PbSn3Te4 in No. 221 / HSE06 hybrid DFT / calculated least direct gap: 0.21 eV
LaAgO2 in No. 194 / r²SCAN, Reuss's bound at 300 K / Reuss bulk modulus at 300 K by r2SCAN: 96.5 GPa